Computed values

Within DFT-r2SCAN, Sc<sub>3</sub>Ir<sub>4</sub>Al<sub>8</sub> (Fm-3m, No. 225) is found to have an interband contribution to ε<sub>2</sub> at 3 eV of 11 and an interband contribution to ε<sub>2</sub> at 5 eV of 11.
TiNi9Sb2 (P4/mmm) was studied in DFT-r2SCAN, where its interband contribution to ε<sub>2</sub> at 3 eV equals 14 and its interband contribution to ε<sub>2</sub> at 5 eV equals 8.1.
Within DFT-r2SCAN, Hf<sub>2</sub>ZrPd<sub>2</sub> (P4/mbm, No. 127) is found to have an interband contribution to ε<sub>2</sub> at 3 eV of 7.8 and an interband contribution to ε<sub>2</sub> at 5 eV of 9.9.
Within DFT-r2SCAN, Ba<sub>2</sub>MgIn<sub>3</sub>Sn<sub>4</sub> (P-4m2, No. 115) is found to have an interband contribution to ε<sub>2</sub> at 3 eV of 16 and an interband contribution to ε<sub>2</sub> at 5 eV of 4.7.
La<sub>2</sub>Pt<sub>3</sub> (Immm, No. 71) was studied in DFT-r2SCAN, where its interband contribution to ε<sub>2</sub> at 0.5 eV equals 41, its interband contribution to ε<sub>2</sub> at 0.75 eV equals 19, its interband contribution to ε<sub>2</sub> at 1 eV equals 18, its interband contribution to ε<sub>2</sub> at 1.25 eV equals 20, its interband contribution to ε<sub>2</sub> at 1.5 eV equals 17 and its interband contribution to ε<sub>2</sub> at 2 eV equals 15.
Within DFT-r2SCAN, ordered Sc<sub>3.5</sub>Ga<sub>1.5</sub>N (Cmmm, No. 65) is found to have an interband contribution to ε<sub>2</sub> at 0.5 eV of 27, an interband contribution to ε<sub>2</sub> at 0.75 eV of 15, an interband contribution to ε<sub>2</sub> at 1 eV of 13, an interband contribution to ε<sub>2</sub> at 1.25 eV of 17, an interband contribution to ε<sub>2</sub> at 1.5 eV of 20 and an interband contribution to ε<sub>2</sub> at 2 eV of 22.
Within DFT-r2SCAN, MgPd<sub>5</sub>Bi (P4/mmm, No. 123) is found to have an interband contribution to ε<sub>2</sub> at 3 eV of 11 and an interband contribution to ε<sub>2</sub> at 5 eV of 4.9.
Within DFT-r2SCAN, Sc<sub>2</sub>Ni<sub>2</sub>Ga (C2/c, No. 15) is found to have an interband contribution to ε<sub>2</sub> at 0.5 eV of 80, an interband contribution to ε<sub>2</sub> at 0.75 eV of 47, an interband contribution to ε<sub>2</sub> at 1 eV of 38, an interband contribution to ε<sub>2</sub> at 1.25 eV of 30, an interband contribution to ε<sub>2</sub> at 1.5 eV of 25 and an interband contribution to ε<sub>2</sub> at 2 eV of 18.
CaAl<sub>3</sub> (R-3m, No. 166) was studied in DFT-r2SCAN, where its interband contribution to ε<sub>2</sub> at 3 eV equals 16 and its interband contribution to ε<sub>2</sub> at 5 eV equals 3.5.
CaPdAuGa2 (I-4m2) was studied in DFT-r2SCAN, where its interband contribution to ε<sub>2</sub> at 0.5 eV equals 85, its interband contribution to ε<sub>2</sub> at 0.75 eV equals 36, its interband contribution to ε<sub>2</sub> at 1 eV equals 38, its interband contribution to ε<sub>2</sub> at 1.25 eV equals 24, its interband contribution to ε<sub>2</sub> at 1.5 eV equals 14 and its interband contribution to ε<sub>2</sub> at 2 eV equals 9.9.
La<sub>2</sub>Zn<sub>2</sub>Ga (Cmmm, No. 65) was studied in DFT-r2SCAN, where its interband contribution to ε<sub>2</sub> at 3 eV equals 9.4 and its interband contribution to ε<sub>2</sub> at 5 eV equals 8.0.
LaTiGe (I4/mmm, No. 139) was studied in DFT-r2SCAN, where its interband contribution to ε<sub>2</sub> at 0.5 eV equals 19, its interband contribution to ε<sub>2</sub> at 0.75 eV equals 21, its interband contribution to ε<sub>2</sub> at 1 eV equals 21, its interband contribution to ε<sub>2</sub> at 1.25 eV equals 21, its interband contribution to ε<sub>2</sub> at 1.5 eV equals 20 and its interband contribution to ε<sub>2</sub> at 2 eV equals 17.
SrCoO<sub>3</sub> (R-3m, No. 166) was studied in r2SCAN+U, where its interband contribution to ε<sub>2</sub> at 3 eV equals 3.0 and its interband contribution to ε<sub>2</sub> at 5 eV equals 1.8.
full-Heusler YPd<sub>2</sub>Sn was studied in DFT-r2SCAN, where its interband contribution to ε<sub>2</sub> at 3 eV equals 8.2 and its interband contribution to ε<sub>2</sub> at 5 eV equals 10.
EuCuP (P6<sub>3</sub>/mmc, No. 194) was studied in DFT-r2SCAN, where its interband contribution to ε<sub>2</sub> at 0.5 eV equals 27, its interband contribution to ε<sub>2</sub> at 0.75 eV equals 12, its interband contribution to ε<sub>2</sub> at 1 eV equals 7.5, its interband contribution to ε<sub>2</sub> at 1.25 eV equals 4.0, its interband contribution to ε<sub>2</sub> at 1.5 eV equals 2.0 and its interband contribution to ε<sub>2</sub> at 2 eV equals 7.9.
Sc<sub>2</sub>Pd<sub>4</sub>Au<sub>3</sub> (C2/m, No. 12) was studied in DFT-r2SCAN, where its interband contribution to ε<sub>2</sub> at 0.5 eV equals 59, its interband contribution to ε<sub>2</sub> at 0.75 eV equals 30, its interband contribution to ε<sub>2</sub> at 1 eV equals 28, its interband contribution to ε<sub>2</sub> at 1.25 eV equals 23, its interband contribution to ε<sub>2</sub> at 1.5 eV equals 20 and its interband contribution to ε<sub>2</sub> at 2 eV equals 19.
Within DFT-r2SCAN, Mn<sub>2</sub>GaB<sub>2</sub> (Cmmm, No. 65) is found to have an interband contribution to ε<sub>2</sub> at 0.5 eV of 40, an interband contribution to ε<sub>2</sub> at 0.75 eV of 34, an interband contribution to ε<sub>2</sub> at 1 eV of 28, an interband contribution to ε<sub>2</sub> at 1.25 eV of 22, an interband contribution to ε<sub>2</sub> at 1.5 eV of 18 and an interband contribution to ε<sub>2</sub> at 2 eV of 14.
Within DFT-r2SCAN, Y<sub>2</sub>Rh<sub>5</sub>ZnGa<sub>2</sub> (P4/mbm, No. 127) is found to have an interband contribution to ε<sub>2</sub> at 3 eV of 11 and an interband contribution to ε<sub>2</sub> at 5 eV of 8.9.
NiIr<sub>3</sub>Zn<sub>4</sub> (I4/mmm, No. 139) was studied in DFT-r2SCAN, where its interband contribution to ε<sub>2</sub> at 0.5 eV equals 60, its interband contribution to ε<sub>2</sub> at 0.75 eV equals 33, its interband contribution to ε<sub>2</sub> at 1 eV equals 20, its interband contribution to ε<sub>2</sub> at 1.25 eV equals 16, its interband contribution to ε<sub>2</sub> at 1.5 eV equals 14 and its interband contribution to ε<sub>2</sub> at 2 eV equals 14.
Within DFT-r2SCAN, Pt5Zn4In (P4/mmm) is found to have an interband contribution to ε<sub>2</sub> at 0.5 eV of 41, an interband contribution to ε<sub>2</sub> at 0.75 eV of 23, an interband contribution to ε<sub>2</sub> at 1 eV of 20, an interband contribution to ε<sub>2</sub> at 1.25 eV of 16, an interband contribution to ε<sub>2</sub> at 1.5 eV of 13 and an interband contribution to ε<sub>2</sub> at 2 eV of 12.
La<sub>2</sub>IrPdP<sub>2</sub>O<sub>2</sub> (P-4m2, No. 115) was studied in DFT-r2SCAN, where its interband contribution to ε<sub>2</sub> at 3 eV equals 7.5 and its interband contribution to ε<sub>2</sub> at 5 eV equals 5.0.
Within DFT-r2SCAN, NiRhAl2 (P4/mmm) is found to have an interband contribution to ε<sub>2</sub> at 3 eV of 9.6 and an interband contribution to ε<sub>2</sub> at 5 eV of 5.6.
SrPd<sub>2</sub>Bi<sub>2</sub> (C2/m, No. 12) was studied in r2SCAN+rVV10, where its interband contribution to ε<sub>2</sub> at 3 eV equals 8.6 and its interband contribution to ε<sub>2</sub> at 5 eV equals 7.3.
Ta<sub>2</sub>Be<sub>3</sub>Al (P6<sub>3</sub>/mmc, No. 194) was studied in DFT-r2SCAN, where its interband contribution to ε<sub>2</sub> at 0.5 eV equals 47, its interband contribution to ε<sub>2</sub> at 0.75 eV equals 55, its interband contribution to ε<sub>2</sub> at 1 eV equals 35, its interband contribution to ε<sub>2</sub> at 1.25 eV equals 25, its interband contribution to ε<sub>2</sub> at 1.5 eV equals 22 and its interband contribution to ε<sub>2</sub> at 2 eV equals 22.